- wurtzite GaN with La on 33.3% of the cation sites, (0001) film at +3% biaxial strain, one quasi-random Ga32La16N48 cell: r2SCAN+rVV10 mean Born effective charge of Ga (perpendicular to c) 2.76 e, mean Born effective charge of Ga (along c) 2.77 e, mean Born effective charge of La (perpendicular to c) 3.84 e, mean Born effective charge of La (along c) 4.04 e, mean Born effective charge of N (perpendicular to c) -3.12 e, mean Born effective charge of N (along c) -3.20 e
- RhCp(CO)2 adsorbed on Rh(111) precovered with 12.7 H per nm², 1.57 nm² cell: optB88-vdW//rev-vdW-DF2 (remark: the same calculation in rev-vdW-DF2 missed its lab check on clean surfaces) adsorption energy (negative if bound) -2.59 eV
- amorphous HfO2 with 6.7 OH per nm², reaction [C6H13S]* + HfCl4 → Cl* + [C6H13S]HfCl3 at a full inhibitor layer of hexanethiol (bound by HexSH + OH* → C6H13S* + H2O; 4.2 per nm²), 1.19 nm² cell, gas at 10 Pa: transition-state theory on ωB97M-V//r2SCAN+rVV10 (remark: not checked against measurements; in the adsorbed product the ligand only bridges to the surface; one patch of a glass that a learned potential made; other bonds change too; the separated products may be too high; with estimated vibrations) Arrhenius activation energy of desorption of the gaseous product (250 °C) 1.12 eV, log10 of the rate constant of desorption of the gaseous product in s⁻¹ (250 °C) 9.7
- gas-phase dissociation BH(OiPr) → BH + OiPr: PBE0-D3(BJ)//ωB97X-D3(BJ) (remark: not checked against measurements) bond dissociation energy at 0 K 5.36 eV
- amorphous ternary oxide containing gallium and zinc in a mole ratio of 1 to 5, O atom (bonded to 1 Ga and 2 Zn; 3.43 Å from the defect) at interstitial H (charge -1; as a hydroxyl; nearest metals Zn at 2.2 Å, Ga at 2.3 Å, Zn at 2.5 Å, Zn at 2.6 Å and Zn at 2.7 Å): HSE06 on r2SCAN geometries (remark: such values missed their lab check; a learned potential made the glass; metals trap two of the electrons, and in HSE06 such forms are almost never as stable as charge +1; includes a lasting rearrangement of the glass) quadrupole coupling C_Q of ¹⁷O 4.26 MHz
- zinc-blende AlAs, H replacing As (HAs), +2 charge state, H displaced from the lattice site on relaxation, without phonon–carrier scattering: r2SCAN + T-matrix and Boltzmann transport (remark: this method missed its lab check on dopants that give free carriers; the defect's scattering is probably a little low) threshold defect concentration (lowering the lattice thermal conductivity at 300 K by 10%) 1.8e+18 cm⁻³, threshold defect concentration (lowering the lattice thermal conductivity at 300 K by 50%) 2.3e+19 cm⁻³
- missing O atom near the interface of amorphous SiO<sub>2</sub> with amorphous InGaZnO<sub>4</sub>, 5.5 Å into the amorphous SiO2 from interface 1, total charge +1, reaction: among the atoms of Si-H-Si, a step that breaks O-Si and Si-H and forms In-O, O-H and Si-Si: r2SCAN + harmonic transition-state theory (remark: one path at one site in one model; a more direct path may be much lower; only H's modes are counted; no tunnelling; not checked against measurements) kinetic isotope effect on the forward rate, hydrogen over deuterium (at 125 °C) 2.1, kinetic isotope effect on the forward rate, hydrogen over deuterium (at 400 °C) 1.7, kinetic isotope effect on the reverse rate, hydrogen over deuterium (at 125 °C) 3.6, kinetic isotope effect on the reverse rate, hydrogen over deuterium (at 400 °C) 2.3
- gas-phase reaction Sn(NMe2)2 → Sn(NMe2) + NMe2: PBE0-D3(BJ) (remark: not checked against measurements) bond dissociation enthalpy at 298 K 236.6 kJ/mol, reaction entropy at 298 K and 1 bar 183 J/(mol K)
- freestanding (100)-oriented nonpolar Pbcn Hf<sub>0.5</sub>Zr<sub>0.5</sub>O<sub>2</sub> thin film with a thickness of 6 cation layers, hkl relative to a 4.9 Å × 5.7 Å × 5.2 Å cell, alternating Hf and Zr cation planes, each surface covered with 1 H<sub>2</sub>O per 30 Å² cell: r2SCAN+rVV10 (remark: not checked against measurements) mean bond length of OH bound to 2 cations (at the surface) 2.18 Å, mean Bader charge of OH bound to 2 cations (at the surface) -0.69 e
- gas-phase ion-pair formation e⁻ + HfCp(NMe2)2 → Hf(NMe2)2⁺ + Cp⁻ + e⁻: PBE0-D3(BJ)//ωB97X-D3(BJ) (remark: not checked against measurements) thermochemical threshold energy at 0 K 8.12 eV
- an isolated pair of neutral Ti and Ag atoms, lowest electronic state found, the interaction energy over the bare nuclei's repulsion: scalar-relativistic r2SCAN (remark: not checked against measurements) screening function (0.6 Å apart) 0.0400, screening function (0.7 Å apart) 0.0262, screening function (0.8 Å apart) 0.0175
- c-[CCH<sub>2</sub>CH<sub>2</sub>CHCHCH<sub>2</sub>CH<sub>2</sub>CH]* + O* → c-[CCH<sub>2</sub>CH<sub>2</sub>CCHCH<sub>2</sub>CH<sub>2</sub>CH]* + OH* on Ir(211): harmonic transition-state theory on RPBE//rev-vdW-DF2 log10 of the forward rate constant in s⁻¹ (200 °C, per site at unit coverages) -4.7, log10 of the forward rate constant in s⁻¹ (300 °C, per site at unit coverages) -1.6, log10 of the forward rate constant in s⁻¹ (400 °C, per site at unit coverages) 0.6, log10 of the backward rate constant in s⁻¹ (300 °C, per site at unit coverages) -1.2
- Hf-doped wurtzite GaN with Hf on 6.25% of cation sites and charge-compensating vacancies on 2.08% of cation sites, no applied stress, one SQS realization with cell contents Ga<sub>44</sub>Hf<sub>3</sub>N<sub>48</sub>: r2SCAN+rVV10 mean Bader charge of Ga 1.66 e, mean Bader charge of Hf 2.36 e, mean Bader charge of N -1.67 e
- *N<sub>2</sub>H<sub>4</sub> → *NH<sub>2</sub>NH + *H on NH*-precovered Mo(110), 7.1 NH* nm⁻², slab cell with a surface area of 1.12 nm²: harmonic transition-state theory on RPBE//rev-vdW-DF2 (remark: the layer has a lower arrangement that the search missed; the layer rearranges into a higher form than its reference, and a lower one may exist; the search may have missed a lower arrangement of the layer) log10 of the forward rate constant in s⁻¹ (200 °C) 6.5, log10 of the forward rate constant in s⁻¹ (300 °C) 7.7, log10 of the forward rate constant in s⁻¹ (400 °C) 8.5
- CH<sub>3</sub>CH* → CH<sub>2</sub>CH* + H* on the Si-terminated NiSi<sub>2</sub>(111) surface: RPBE//rev-vdW-DF2 activation barrier from the adsorbed reactant 0.59 eV
- gas-phase dissociative ionization e⁻ + SiCl2(NEtMe) → SiCl(NEtMe) + Cl⁺ + 2 e⁻: B2GP-PLYP-D3(BJ)//ωB97X-D3(BJ) (remark: not checked against measurements) thermochemical threshold energy at 0 K 15.56 eV
- amorphous In-Ga-Zn-O (In:Ga:Zn = 2:3:1), O atom (bonded to 1 In, 1 Ga and 1 Zn; 3.70 Å from the defect) at interstitial H (charge +1; as a hydroxyl; nearest metals Ga at 2.4 Å, Zn at 2.8 Å, In at 2.8 Å, In at 3.4 Å and In at 3.5 Å): r²SCAN (remark: not checked against measurements; a learned potential made the glass; without the cell's charged background, about 0.2 eV higher per unit of positive charge; with the core hole its sign may differ) initial-state O 1s binding-energy shift (relative to its element's mean in the defect-free film) 0.38 eV, initial-state O 1s binding-energy shift (relative to the same atom without the defect) 0.18 eV
- fluorinated rutile SnO2(110), with 4.7 terminal F and 4.7 bridging F per nm², after replacing 4.7 O per nm² by 2 F each, 1.29 nm² cell: r2SCAN+rVV10 (remark: a rebuilt layer, which a real surface needn't reach; from a provisional projection; sensitive to the slab's thickness) mean ICOHP of the intact back bonds to F, O before the modification (surface Sn bonded to 1 F of the added atoms) -4.60 eV, mean ICOHP of the intact back bonds to F, O after the modification (surface Sn bonded to 1 F of the added atoms) -4.72 eV
- cyclo[C(CH3)(SiCl2)CHCHCHCH] adsorbed on Si-terminated PtSi(011) (axes b < a < c): rev-vdW-DF2 (remark: this method missed its lab check) formation energy (against CH4(g), SiH4(g), HCl(g) and H2(g)) 2.35 eV
- near-interfacial H_i defect in an a-HfO<sub>2</sub>/a-Al<sub>2</sub>O<sub>3</sub> stack, depth of 0.3 Å in amorphous Al<sub>2</sub>O<sub>3</sub> from interface 2, 1 O neighbor(s) in charge state +1, 2 Hf neighbor(s) in charge state -1: TASK (remark: one site in one model; not converged with the cell's size; its depth differs with its charge; the same calculation in HSE06 missed its lab check) effective correlation energy U (charge 0) -3.86 eV
- clean Ru(0001) surface, reaction tBuCOOH → C5H9O2* + H* (by C-H scission; tBuCOOH = pivalic acid), in-plane cell area 1.01 nm²: RPBE//r2SCAN+rVV10 (remark: r2SCAN+rVV10 missed its lab check on barriers) activation barrier (from the adsorbed state) 1.53 eV, transition-state energy (relative to the separated reactants) 1.39 eV
- sapphire (Al<sub>2</sub>O<sub>3</sub>), Gd replacing Al (GdAl): r²SCAN distance from the Gd atom to its nearest neighbour, O (charge +1) 2.08 Å, displacement of the Gd atom from the lattice site (charge +1) 0.43 Å, distance from the Gd atom to its nearest neighbour, O (charge 0) 2.08 Å, displacement of the Gd atom from the lattice site (charge 0) 0.41 Å
- the gas-phase dissociative ionization e⁻ + GaO → Ga⁺ + O + 2 e⁻: ωB97M-V//ωB97X-D3(BJ) (remark: not checked against measurements) thermochemical threshold energy at 0 K 9.94 eV
- zircon-type HfSiO<sub>4</sub>, H interstitial migration, path: the lowest for long-range travel, charge -1: r²SCAN (remark: not checked against measurements) lowest principal value of the saddle's elastic dipole less the ground state's orientation average (positive if it expands the crystal) -6.4 eV, middle principal value of the saddle's elastic dipole less the ground state's orientation average (positive if it expands the crystal) -1.7 eV, highest principal value of the saddle's elastic dipole less the ground state's orientation average (positive if it expands the crystal) 3.8 eV